B for Si in the film (site 1, with 4 Si as neighbours) at a contact of amorphous Ti0.33Si0.67 on Si, sample 3 by HSE06 + spin-orbit coupling → impurity segregation energy from the bulk -0.45 eV, change in n-type Schottky barrier height 0.330 eV
oxygen on a monolayer of Ir on Cu(111) at +6% strain by BEEF-vdW (VASP, free layers: 2, k points: 12, layers: 4, spin orbit: False) → O adsorption energy at 1/4 ML coverage -1.94 eV, frequency of the oxygen vibration normal to the surface at 1/4 ML coverage 505 cm^-1
oxygen adsorbed on a single atomic layer of cobalt on nickel (111) subjected to -4% strain by the mean of r2SCAN and BEEF-vdW → O adsorption energy at 1/4 ML coverage -2.36 eV, energy of adsorption of additional oxygen from 1/4 up to 1/2 monolayer coverage -1.26 eV, energy change on swapping the surface and subsurface layers under oxygen 0.099 eV/atom
interfacial O hopping in -1.5%-strained Si(111)/SiO2 (model E, charge state +1, path Si⁰-Si¹⁺-O, entry 21: r(Si-Si) = 2.38 Å, θ(Si-O-Si) = 127°) by r2SCAN (VASP, relaxed, arrangements: 3) → final-state energy relative to the initial state of the hop 5.32 eV
O2 on Ru(0001) capped with one atomic layer of Rh at 3/4 ML O coverage by BEEF-vdW (VASP, free layers: 2, k points: 12, layers: 5) → O2 dissociation activation energy Ea 1.47 eV, adsorption energy of dissociatively adsorbed O2 -0.43 eV, initial work function before O2 adsorbs 6.65 eV
Sb migration along Si³⁺-O-Si⁴⁺ at the Si(110)/SiO2 interface (model A, across site 6, Si-O-Si angle 131°) by HSE → form. energy w.r.t. the atom in c-Si 2.91 eV, final-state energy relative to the initial state of the hop 0.400 eV, Em 0.61 eV
B hopping along Si⁰-Si¹⁺-O at a Si(001)/SiO2 interface, model B (entry 66: Si-Si 2.44 Å, Si-O-Si 167°) with charge +1 by r2SCAN (CP2K, relaxed) → Em 1.09 eV
a Σ3(111) grain boundary in Mo with its tight atom taken out by HSE06 (our DFT code, on a learned potential's structure, mesh ang: 23) → GB segregation energy E_seg per defect -3.56 eV, grain boundary energy 2.27 J/m²
Sb for Si in plane 2 (site 1, with 4 Si as neighbours) at a contact of amorphous Co0.50Si0.50 on Si, sample 4 by r²SCAN → ΔV (doped − undoped) 7.54 Å³, residual ΔE after dopant removal -0.022 eV, magnitude of the residual volume change after removing the dopant 0.62 Å³
Ga hopping along Si⁰-Si³⁺-O at a rough Si(001)/SiO2 interface (entry 2: Si-Si 2.27 Å, Si-O-Si 124°) with charge +1 by HSE06 (VASP, on relaxed structures, repeats: 1x2x1, spin orbit: False) → Em 1.70 eV
pathway for BCl insertion into the H3C-SiH2CH3 bond by CCSD(T) at the basis limit → insertion barrier height 93.78 kJ/mol, reaction energy ΔE -240.13 kJ/mol
adsorbed oxygen on a single-layer Pd skin on Ir(111) by BEEF-vdW (Quantum ESPRESSO, free layers: 2, k points: 12, layers: 4) → O adsorption energy at 1/4 ML coverage -0.84 eV, energy of adsorption of additional oxygen from 1/4 up to 1/2 monolayer coverage -0.14 eV
antimony impurity occupying silicon site 1 in plane 3, surrounded by 4 Si, at an amorphous Ti0.50Si0.50 contact on silicon (sample 17) by HSE06 (our DFT code, unrelaxed, spin orbit: False) → impurity segregation energy from the bulk -0.25 eV, change in n-type Schottky barrier height -0.582 eV
bismuth diffusing across site 5 along the 132° Si³⁺-O-Si⁴⁺ bridge at the SiO2/Si(110) interface (model C) by r2SCAN (CP2K, relaxed, force limit: 0.5, mesh: 1, spin orbit: False) → final-state energy relative to the initial state of the hop 0.08 eV
O2 on Pt(111), bare by BEEF-vdW (VASP, free layers: 2, k points: 12, layers: 4) → O2 dissociation activation energy Ea 0.04 eV, adsorption energy of dissociatively adsorbed O2 -1.71 eV, initial work function before O2 adsorbs 5.86 eV
pathway for SiH2 insertion into the H3Si-OSiH3 bond by CCSD(T) (PySCF, basis: cc-pV(T+d)Z) → insertion barrier height -17.79 kJ/mol
arsenic impurity occupying silicon site 1 in plane 3, surrounded by 4 Si, at an amorphous Ti0.33Si0.67 contact on silicon (sample 3) by r²SCAN → ΔV (doped − undoped) 1.01 Å³, residual ΔE after dopant removal 0.00089 eV, magnitude of the residual volume change after removing the dopant 0.16 Å³
Σ7(123) copper grain boundary in a 2-fold cell with sulfur in interstice 3 and carbon replacing the host atom at the small-volume site by r²SCAN → GB segregation energy E_seg per defect -0.64 eV, grain boundary energy 0.53 J/m², excess free volume 0.675 Å, specific resistance AR 0.563 fΩ m²
Ga for Si in plane 5 (site 2, with 4 Si as neighbours) at a contact of amorphous Ti0.50Si0.50 on Si, sample 1 by r2SCAN (VASP, relaxed, cells: 2) → impurity segregation energy from the bulk -0.68 eV, change in n-type Schottky barrier height 0.809 eV, ΔV (doped − undoped) 0.958 Å³
adsorbed oxygen on a single-layer Al skin on Ag(111) by r2SCAN (VASP, free layers: 2, k points: 12, layers: 4) → O adsorption energy at 1/4 ML coverage -4.61 eV, frequency of the oxygen vibration normal to the surface at 1/4 ML coverage 346 cm^-1
O/Re(0001) (ε = -1%) by r2SCAN (VASP, free layers: 2, k points: 12, layers: 4, spin orbit: False) → O adsorption energy at 1/4 ML coverage -3.71 eV, frequency of the oxygen vibration normal to the surface at 1/4 ML coverage 573 cm^-1
a Σ5(210) grain boundary in Cu with its tight atom taken out, in a 2-fold cell by LDA (CP2K, on a learned potential's structure, mesh ang: 28, transmission mesh ang: 130) → specific resistance AR 0.177 fΩ m²
O2 on O-covered V(110) (θO = 1/2 ML) by r2SCAN (VASP) → O2 dissociation activation energy Ea 0.00 eV, adsorption energy of dissociatively adsorbed O2 -8.68 eV, initial work function before O2 adsorbs 5.29 eV
Al for Si in plane 1 (site 2, with 1 Ti, 2 Ge and 2 Si as neighbours) at a contact of amorphous Ti0.33(Si,Ge)0.67 on Si0.5Ge0.5, sample 2 by r²SCAN → ΔV (doped − undoped) 3.32 Å³, residual ΔE after dopant removal -6e-05 eV, magnitude of the residual volume change after removing the dopant 0.060 Å³